First-principles data

Li2AgBrCl2 in Cmc21 | r2SCAN shifted to the HSE06 gap | refractive index at 589 nm (along a) 1.73 | refractive index at 589 nm (along b) 1.75 | refractive index at 589 nm (along c) 1.76
C10H5ClO3 in P-1 | HSE06 | calculated band gap 3.86 eV
Sc8C3N in R-3m, no. 166 | r²SCAN | reflectance (450 nm) 29 % | reflectance (550 nm) 30 % | reflectance (633 nm) 41 % | reflectance (650 nm) 41 %
SrCa2AsCl3 in P4/mmm, no. 123 | r2SCAN+rVV10 | hole mass (in the ab plane) 0.85 m_e | hole mass (along c) 0.21 m_e
CaRhBi2 in Cmcm, no. 63 | r2SCAN+rVV10 | calculated band gap with spin-orbit coupling 0.00 eV
Ba3AgAu in P-1, no. 2 | r²SCAN | calculated band gap 0.00 eV
C15H15NSe2 in P-1 | r2SCAN+rVV10 shifted to the HSE06 gap | onset of direct absorption at 1 per μm 3.92 eV | calculated onset above band gap 0.12 eV | onset of direct absorption at 10 per μm 4.86 eV | direct absorption at 589 nm 0.00 per μm | efficiency of an ideal solar cell 0.5 μm thick by direct absorption 0.1 %
ZrNi4Zn in F-43m | r²SCAN | states at the Fermi level 0.57 per eV per atom